Calculated properties

* orthorhombic Li4Bi2O5 (space group Cmcm, orthorhombic): r²SCAN ε_∞ (r2SCAN) 4.60
* MgB4O7 (space group R-3): r²SCAN ε_∞ (r2SCAN) 2.65
* BaSb2O6 (space group P-31m): r²SCAN ε_∞ (r2SCAN) 3.24
* tetragonal NaPb2Br5 (space group I4/mcm, tetragonal): r²SCAN ε_∞ (r2SCAN) 4.80
* monoclinic BaSnS2 (space group Cc, monoclinic): r²SCAN ε_∞ (r2SCAN) 6.36
* rhombohedral RbBO2 (space group R-3c, rhombohedral): r²SCAN ε_∞ (r2SCAN) 2.39
* Ca2AlTaO6 (space group P21/c): r²SCAN ε_∞ (r2SCAN) 4.00
* LiNbO3-type ZnTiO3: r²SCAN ε_∞ (r2SCAN) 5.52
* KPO3 (space group P21/c): r²SCAN ε_∞ (r2SCAN) 2.29
* hexagonal Rb3BaSbTe (space group P-6m2, hexagonal): r²SCAN ε_∞ (r2SCAN) 5.68
* cubic Fr2NaAsI6 (space group Fm-3m, cubic): r²SCAN ε_∞ (r2SCAN) 4.60
* GaPSeS3 (space group P21/c): r²SCAN ε_∞ (r2SCAN) 5.01
* tetragonal CsClF (space group I4/mmm, tetragonal): r²SCAN ε_∞ (r2SCAN) 2.69
* LaSi3N5 (space group P212121): r²SCAN ε_∞ (r2SCAN) 4.98
* cubic Ba2CdTeO6 (space group Fm-3m, cubic): r²SCAN ε_∞ (r2SCAN) 4.11
* yavapaiite-type BaGe(PO4)2 (space group C2/m): r²SCAN ε_∞ (r2SCAN) 2.82